Calculated properties

| crystal | system | method | remark | mass-weighted displacement ΔQ between the charge states (0/-1) [amu^½ Å] | largest displacement of an atom between the charge states (0/-1) [Å] |
|---|---|---|---|---|---|
| diamond (C) | lattice vacancy complexed with a lattice vacancy, net spin 2 μB at charge 0 and 1 μB at charge -1 | r²SCAN | the spin is unsure; may be a broken-symmetry spin state | 0.39 | 0.06 |